First-principles data

According to revPBE, VWC [Pmn2_1, no. 31] has a DOS within ~0.2 eV of E_F of 0.536 states/eV per atom.
At the DFT-r2SCAN level, ZrMoP2 [Imm2, no. 44] (+1% [001] uniaxial strain) shows a DOS within ~0.2 eV of E_F of 0.241 states/eV per atom.
According to DFT-PBE, Pd5CaSe [P4/mmm, no. 123] has a DOS within ~0.2 eV of E_F of 0.361 states/eV per atom.
At the DFT-r2SCAN level, FeNiB2 [P2_1/m, no. 11] (+1.5% [100] uniaxial strain) shows a DOS within ~0.2 eV of E_F of 0.309 states/eV per atom.
According to PW91, SrCaNb2O6 [P4/mmm, no. 123] has a DOS within ~0.2 eV of E_F of 0.258 states/eV per atom.
At the optB86b-vdW level, Fe3Co2Ni [P-3m1, no. 164] shows a DOS within ~0.2 eV of E_F of 1.229 states/eV per atom, a spin polarisation near the Fermi level of -77.43 % and a largest on-site spin moment of 2.653 Bohr magnetons.
According to DFT (LDA), TiCu [P-6m2] (at 1.5 GPa) has a DOS within ~0.2 eV of E_F of 1.146 states/eV per atom and an average electron speed at the Fermi level of 2.762 10⁵ m/s.
According to DFT (LDA), Nb2CAs MAX phase (+1.5% biaxial strain parallel to (0001)) has a DOS within ~0.2 eV of E_F of 0.336 states/eV per atom.
According to DFT-PBEsol, Co5Pt2Cu [P3m1] (+1% biaxial strain in the (0001) plane) has a DOS within ~0.2 eV of E_F of 0.911 states/eV per atom, a spin polarisation near the Fermi level of -62.09 %, a largest on-site spin moment of 1.861 Bohr magnetons and a mean in-plane stress σ_∥ (positive = tensile) of 4.532 GPa.
According to DFT-PBEsol, FeCo2CSn [P4/mmm, no. 123] has a DOS within ~0.2 eV of E_F of 0.792 states/eV per atom, a spin polarisation near the Fermi level of 4.19 % and a largest on-site spin moment of 1.205 Bohr magnetons.
At the DFT-PBEsol level, ordered Ta0.5Nb0.5C [R-3m, no. 166] (+1.5% biaxial strain parallel to (0001)) shows a DOS within ~0.2 eV of E_F of 0.354 states/eV per atom and an average electron speed at the Fermi level of 7.162 10⁵ m/s.
According to DFT-PBE, NiPtAu2 [P-6m2, no. 187] has a DOS within ~0.2 eV of E_F of 1.046 states/eV per atom, an average electron speed at the Fermi level of 3.328 10⁵ m/s, a spin polarisation near the Fermi level of -53.06 % and a largest on-site spin moment of 0.405 Bohr magnetons.
According to DFT-PBE, CoRuSi2 [P4mm, no. 99] (P = 9 GPa) has a DOS within ~0.2 eV of E_F of 0.586 states/eV per atom and an average electron speed at the Fermi level of 2.823 10⁵ m/s.
At the DFT (LDA) level, Zr2Ni2Ge3Si [Pm] (+3.6% shear strain between [100] and [010]) shows a DOS within ~0.2 eV of E_F of 0.317 states/eV per atom, an energy difference ΔE with respect to the unstrained lattice of 2.791 meV per atom and a tangential stress of 1.665 GPa.
According to PBE+D3(BJ), SnTiS3Se [P3m1, no. 156] (P = 6 GPa) has a DOS within ~0.2 eV of E_F of 0.430 states/eV per atom.
According to DFT-PBEsol, Ti4ZnPbC2 [P-6m2, no. 187] has a DOS within ~0.2 eV of E_F of 0.469 states/eV per atom.